First-principles data

transition-state theory on r2SCAN+rVV10 gives the reaction tBuCOOH → O2CtBu* + H* (by O-H scission; tBuCOOH = pivalic acid) on amorphous Al2O3 surface with an OH density of 7.2 nm⁻² (1.11 nm² periodic slab, gas held at 10 Pa) (remark: this method missed its lab check on sticking probabilities; includes a surface proton's move; one patch of a glass that a learned potential made; the product can fall back, so it assumes a further step that takes 1 s; the slab has a lower form; with estimated vibrations) a log10 of the net rate per site in s⁻¹, ignoring competing reactions (150 °C) of 0.0, a log10 of the net rate per site in s⁻¹, ignoring competing reactions (250 °C) of 0.0, a log10 of the net rate per site in s⁻¹, ignoring competing reactions (350 °C) of -1.5 and a log10 of the net rate per site in s⁻¹, ignoring competing reactions (450 °C) of -3.2.

r2SCAN+rVV10 predicts that the reaction Hf(C2H5)* + F* + C2H6(g) → Hf(C2H5)2* + HF(g) at a top Hf atom (originally bonded to 6 F) on HfF4(100) (simulation cell with a 1.52 nm² cross-section parallel to the surface) (remark: not checked against measurements) has a reaction energy of the ligand's uptake of 2.91 eV.

B2GP-PLYP-D3(BJ)//ωB97X-D3(BJ) gives gaseous MnCp(OH) (name: (cyclopentadienyl)(hydroxo)manganese) (remark: not checked against measurements) a vertical ionization energy of 8.17 eV.

r2SCAN gives the point defect F_O in sinoite (disilicon dinitride oxide) (charge -1, C1 symmetry, atom: the defect's F, with 1 Si as neighbours) an on-site force constant (stiffest axis, with all other atoms held) of 14.7 eV/Å², an on-site force constant (middle axis, with all other atoms held) of 5.52 eV/Å² and an on-site force constant (softest axis, with all other atoms held) of 3.02 eV/Å².

r2SCAN+rVV10 gives monoclinic (P21/c) ZrO2 with Sr on 3.12% of the cation sites and compensating vacancies on 1.56% of the O sites (clamped to the polar phase's (111) plane at +1% biaxial strain, in its own lowest orientation, one quasi-random Zr31SrO63 cell) (remark: not checked against measurements) an energy relative to the polar Pca21 film of 26.0 meV per formula unit.

transition-state theory on optB88-vdW//r2SCAN+rVV10 gives butanethiol adsorbed on amorphous Ta2O5 with 4.7 OH per nm² (1.27 nm² cell, gas at 10 Pa) (remark: not checked against measurements; one patch of a glass that a learned potential made; the slab has a lower form) a log10 of the equilibrium fractional coverage by the intact molecule, ignoring reactions (250 °C) of -1.4.

r2SCAN+rVV10 + transition-state theory with a kT/h prefactor gives a Si dangling bond with three C back bonds near the interface of SiO2 on 4H-SiC{0001} polar faces (0.8 Å into the 4H-SiC from interface 1, the Si face, (0001), of 4H-SiC against SiO2, total charge 0, reaction: Si-H + NH3 → Si-NH2 + H2) (remark: one path at one site in one model; the bonds that change differ from those named; a higher saddle may be missing; not checked against measurements) a log10 of the zero-point-corrected forward rate per second (at 125 °C) of -10.4, a log10 of the zero-point-corrected forward rate per second (at 400 °C) of -0.6, a log10 of the zero-point-corrected reverse rate per second (at 125 °C) of -11.7 and a log10 of the zero-point-corrected reverse rate per second (at 400 °C) of -1.4.

r2SCAN gives bulk ZnO (P63mc) in which hydrogen occupies 6.25% of the oxygen positions (impurity density 2.6×10²¹ cm⁻³) (neutral impurities periodically arranged on sites of 3m symmetry, undoped crystal's r2SCAN cell dimensions, no spin-orbit interaction) (remark: not checked against measurements; another form is close in energy, and other methods may prefer it; the Fermi level is uncertain) a Fermi level above the conduction band edge of 1.122 eV.